r2SCAN meta-GGA predicts that an interstitial H atom near the interface of a SiO2 layer on Si(110) (0.1 Å into the Si from interface 2, bonded to 2 Si at charge +1, bonded to 1 Si at charge -1, Fermi level at the VBM of Si, against H2 molecules) (remark: one site in one model; its depth differs with its charge; not checked against measurements) has a formation energy (q = +1) of 0.73 eV. r2SCAN with HSE06 band edges gives Ti(i) in sinoite (Si2ON2) (remark: a lower state may be missing; an unsure finite-size correction) an E_ZPL (hole capture, initial charge +1) of 3.66 eV, a reorganisation energy λ for hole capture by a centre of charge +1 of 0.78 eV, an average phonon energy for hole capture in charge state +1 of 79 meV, a S (Huang–Rhys, lower bound) for h⁺ capture at q = +1 of 9.8, a classical hole capture barrier (q = +1) of 2.68 eV and a PL FWHM (300 K, hole capture, initial charge +1) of 0.61 eV. PBEsol on HSE06 geometries predicts that the mean line of the regular Si atoms inside the amorphous SiO2 on the channel's lower face in a stack of film of HfO2 on SiO2-covered Si(110) (remark: one small model of the interface; the frozen core made Si's shifts 12% too large in test molecules) has a standard deviation of the initial-state Si 2p core-level shift across atoms of 0.23 eV. CCSD(T)//ωB97X-D3(BJ) predicts that the gas-phase dissociative ionization e⁻ + Rh(PMe3) → Rh⁺ + PMe3 + 2 e⁻ (remark: not checked against measurements; a large triples correction; an atom's spin-orbit lowering may be too small) has a reaction threshold energy from thermochemistry at 0 K of 9.70 eV. r2SCAN on r2SCAN+rVV10 geometries predicts that one H2 molecule in amorphous-phase Al3O3N (most stable site in a single supercell, center 2.21 Å from the nearest unperturbed host atom, shortest guest–host distance d(H–Al) = 2.21 Å) (remark: not checked against measurements; a learned potential made the glass; for the intact gas, which may also react with the glass) has an insertion energy (from the gas phase, negative when bound) of 0.47 eV. rev-vdW-DF2 predicts that solid Ti(dme)Cl4 (4 formula units per primitive cell of the I-42d molecular crystal) has a density of 1.780 g/cc, a lattice constant a of 9.448 Å and a lattice constant c of 23.394 Å. LC-ωPBE-D3(BJ)/SMD//B3LYP-D4 predicts that the aqueous-phase oxidation of InCl2(H2O)-SbH2 (a model cluster for InSb) with Br2 at the In-Sb bond (+3 explicit H2O, 1 M etchant, 1-step oxidation) (remark: this method missed its lab check; in ωB97M-V/SMD it lies below a neighboring minimum, so is no barrier from that side; includes the metal's uptake of water; the metal may hold too few waters) has a free-energy barrier from the separated reactants for formation of the In–Br and Sb–Br bonds with cleavage of the In–Sb and Br–Br bonds at 25 °C of 43.9 kJ/mol. r2SCAN meta-GGA predicts that the (C(N)–H(i)) defect complex in wurtzite AlN (charge 0, atom: Al with 3 N at 1.89 to 1.90 Å and 1 C at 1.94 Å, 1.9 Å from the defect) has a ground-state Bader charge of Al of 2.39 e and a shift in the QTAIM atomic charge of Al from its value in the defect-free crystal of -0.01 e. PBEsol ΔSCF on r2SCAN geometries predicts that the (Si(Zr)–V(O)) defect complex in baddeleyite (ZrO2) (charge +2, on the O site with 4 Zr at 2.15 to 2.27 Å and the O site with 3 Zr at 2.05 to 2.16 Å, atom: Zr with 6 O at 2.02 to 2.24 Å, 2.2 Å from the defect) (remark: such values missed their lab check, which had only other elements) has a Zr 3d core-level binding energy shift from the defect-free crystal of 0.60 eV. harmonic transition-state theory on optB88-vdW//rev-vdW-DF2 predicts that the reaction Ru(chd)(CO)3* + O* → Ru(CO)3* + cyclo[CH(O)CH2CH2CHCHCH]* on Ru(10-15) (chd: 1,3-cyclohexadiene) (remark: the same calculation in rev-vdW-DF2 missed its lab check on barriers; the barrier may be far too high, as the path may not begin at the reactant's lowest pose; only an estimate, as no saddle converged) has a log10(kf/s⁻¹) at 200 °C, per site at unit coverages of -8.7, a log10(kf/s⁻¹) at 300 °C, per site at unit coverages of -4.4, a log10(kf/s⁻¹) at 400 °C, per site at unit coverages of -1.3 and a log₁₀(k_−1/s⁻¹), reverse step, per site with θ = 1 for each reacting adsorbate, T = 300 °C of -10.1. PBE0-D3(BJ)//ωB97X-D3(BJ) gives gaseous Cu(OH)(dmap) (name: (1-dimethylamino-2-propoxo)(hydroxo)copper) (remark: not checked against measurements; a ground state's spin is unsure; the ion is at best metastable) an adiabatic IE of 8.07 eV. B3LYP-D4/C-PCM with 12 explicit outer waters gives the [La(H3SiO4)(H2O)7]2+ cation in aqueous media (square antiprismatic, singlet, ligand bound by 1 O, protonated at O ×3; ligand, in any protonation state: silicate) an average La–O(ligand) bond length of 2.449 Å, a mean lanthanum–oxygen distance for inner-sphere water ligands of 2.668 Å, a number of hydrogen bonds donated to outer-sphere water molecules of 13 and a number of hydrogen bonds accepted from outer-sphere water molecules of 6. transition-state theory on r2SCAN+rVV10 gives tetrakis(ethylmethylamido)hafnium adsorbed on bare Cu(100) (1.01 nm² cell, gas at 10 Pa) (remark: crowded by its periodic images) a log10 θeq of the intact molecule at 250 °C, neglecting reactions of 0.0. r2SCAN with half a core hole predicts that an O atom (neighbours Ga at 1.87 Å (which has 4 O), Ga at 1.91 Å (4 O), Zn at 2.04 Å (4 O)) in amorphous In-Ga-Zn oxide (In:Ga:Zn = 1:3:2) (defect-free, quenched sample 2, 1 eV broadening, energy scale calibrated to ZnO's measured peak) (remark: not checked against measurements; a learned potential made the glass) has an O K-edge absorption cross section at the 1st of 3 peaks of 1.43 Mb, a X-ray absorption cross-section σ at the 2nd of 3 O K-edge peaks of 1.26 Mb and an O K-edge absorption cross section at the 3rd of 3 peaks of 0.51 Mb. r2SCAN meta-GGA gives Mn(Ni) in NiSi (#62) a net Bader charge of manganese of 0.05 e, a local magnetic moment on Mn of 1.49 μ_B, a relaxation volume of 1.3 Å^3, a minimum Mn-Si distance of 2.25 Å and a minimum Mn-Ni distance of 2.66 Å. HSE06-D3(BJ)//r2SCAN+rVV10 predicts that the reaction O-[C3H9Si]* + Mo(NtBu)2(NMe2)2 → O-Mo(NtBu)2(NMe2)* + [C3H9Si]NMe2 (Mo(NtBu)2(NMe2)2 = bis(tert-butylimido)bis(dimethylamido)molybdenum) at a full inhibitor layer of (dimethylamino)trimethylsilane (bound by SiMe3(NMe2) + H* → SiC3H9* + C2H7N; 2.8 per nm²) on amorphous SiO2 surface with an OH density of 4.1 nm⁻² (in-plane cell area 1.45 nm²) (remark: not checked against measurements; one patch of a glass that a learned potential made; the slab has a lower form) has a final-state energy with products adsorbed, relative to reactants at infinite separation of 1.39 eV and a ΔE, separated reactants → separated products of 0.11 eV. B2GP-PLYP-D3(BJ)//ωB97X-D3(BJ) predicts that gaseous ZrF2(NMe2)2 (name: bis(dimethylamido)difluorozirconium) (remark: not checked against measurements) has a vertical ionisation energy (VIE) of 8.39 eV and an adiabatic IE of 7.63 eV. transition-state theory with Eckart tunneling on PW6B95-D3(BJ)//ωB97X-D3(BJ) predicts that the gas-phase abstraction Ru(EtCp)2 + H → Ru(cyclo[C(CH2CH2)CHCHCHCH])(EtCp) + H2 (remark: not checked against measurements) has a log10(k∞/cm³ molecule⁻¹ s⁻¹) at 100 °C of -14.4, a log10(k∞/cm³ molecule⁻¹ s⁻¹) at 200 °C of -13.7, a log10(k∞/cm³ molecule⁻¹ s⁻¹) at 300 °C of -13.1 and a log10(k∞/cm³ molecule⁻¹ s⁻¹) at 400 °C of -12.7. optB86b-vdW on r2SCAN geometries gives Pd migration by the vacancy mechanism in CuAl2 (I4/mcm) (on Al's site, paired with a vacancy of Al) (remark: not checked against measurements) a solute–vacancy binding enthalpy at 0 K (positive when the pair is bound) of 0.14 eV. PBEsol (partly with r2SCAN force constants) + T-matrix and Boltzmann transport predicts that Er(Si) in beta-SiC (1E20 defects/cc, defect charge -1, free-carrier scattering off) (remark: the same calculation in r2SCAN missed its lab check on dopants that give free carriers; the defect's scattering is probably a little low; from a small supercell, whose images affect the defect strongly) has an average rate of phonon scattering by defects at 2 THz from bond-stiffness changes alone of 0.41 ns⁻¹, an average rate of phonon scattering by defects at 3 THz from bond-stiffness changes alone of 2.6 ns⁻¹, an average rate of phonon scattering by defects at 4 THz from bond-stiffness changes alone of 13 ns⁻¹, an average rate of phonon scattering by defects at 6 THz from bond-stiffness changes alone of 230 ns⁻¹, an average rate of phonon scattering by defects at 8 THz from bond-stiffness changes alone of 130 ns⁻¹ and an average rate of phonon scattering by defects at 12 THz from bond-stiffness changes alone of 34 ns⁻¹. r2SCAN meta-GGA predicts that an O atom (bonded to 1 In, 1 Ga and 1 Zn; 3.71 Å from the defect) at an O vacancy (charge +2; the missing O was bonded to 2 In and 1 Zn; nearest metals In at 2.3 Å, In at 2.6 Å, Zn at 2.8 Å, Ga at 2.9 Å and Ga at 3.4 Å) in amorphous In-Ga-Zn oxide (In:Ga:Zn = 3:2:1) (remark: not checked against measurements; a learned potential made the glass; without the cell's charged background, about 0.2 eV higher per unit of positive charge; with the core hole its sign may differ) has an O 1s XPS binding energy shift (initial-state approximation) referenced to the mean of all O sites in the defect-free film of -0.17 eV and an initial-state O 1s core-level binding energy shift relative to the same atom in the defect-free structure of 0.23 eV. r2SCAN+rVV10 gives the reaction Si-CH3 + H2 → Si-H + CH4 of one molecule with one Si-CH3 bond in amorphous hydrogenated silicon carbide (a-SiC:H) containing 42 at.% hydrogen (Si40C44H60 model) (at one 1.88 Å bond picked for a low transition state and for a low product, with the attacked Si bonded to 2 C and 2 Si, and the leaving C to 3 H and 1 Si at angles of 108°, 109° and 114° to the bond, with the molecule beside it, before it reacts) (remark: the glass is a bond-switching model) a distance between the attacked Si and the leaving C of 1.89 Å, a distance between the attacked Si and the attacking H of the molecule of 2.91 Å, a distance between the attacking H of the molecule and the transferred H of 0.74 Å and a distance of the transferred hydrogen atom from the leaving carbon atom of 2.73 Å. r2SCAN+rVV10 gives HfCl4 adsorbed on the Mo(110)(2×1)-O surface with O in threefold hollows at 1/2 ML (coverage 0.89 per nm², reacted: split into HfCl3 (on Mo and O) and Cl (on Mo), 1 Hf-Cl bond opened) (remark: not checked against measurements; other products may be lower) a reactive chemisorption energy, gas-phase reference (negative = exothermic) of -2.80 eV. ωB97M-V/C-PCM//B3LYP-D4 gives the aqueous cleavage of the Si-N bond of Si(NH2)3-NHCH3 (a cluster model of SiCN) by water (helped by H3PO4) (3 further explicit waters, etchant at 1 mol/L, associative path) (remark: this method missed its lab check; the change with temperature is unreliable; probably overstates the barrier, as another protonated group would leave first; another path, with a much lower barrier, may be taken instead; ωB97M-V's Si-N barriers are far below those from measured etch rates) a log10 of the reaction rate per bond in 1/s from the Eyring equation at 80 °C with 1 M etchant of 7.3 and a log10 of the reaction rate per bond in 1/s from the Eyring equation at 160 °C with 1 M etchant of 7.9.